DFT results

CsCl-type LiPd (space group Pm-3m)
functional: PET-OMAD-S (machine-learned potential)
bulk modulus: 82 GPa